Calculated properties

## reduced-density amorphous InGaZnO4 (ρ = 4.75 g cm⁻³), In atom (bonded to 5 O; 3.74 Å from the defect) at an O vacancy holding one H (charge -1; as H on metal; the missing O was bonded to 2 In and 1 Ga; nearest metals Ga at 1.9 Å, In at 2.0 Å, In at 3.1 Å, Zn at 3.1 Å and In at 3.8 Å)
r2SCAN results
remark: such values missed their lab check, which had only other elements; a learned potential made the glass; it may ionize in a larger cell; metals trap two of the electrons, and in HSE06 such forms are almost never as stable as charge +1
quadrupole coupling C_Q of ¹¹⁵In: 121 MHz
field-gradient asymmetry η: 0.57